| Formula | Case | Functional | ⟨d(C–O)⟩ over 2 O neighbors of the defect C [Å] |
|---|---|---|---|
| alpha-quartz silica | C–Cu complex (C(Si)–Cu(i)), C1 geometry, q = 0 | RPBE at r2SCAN's lattice | 1.296 |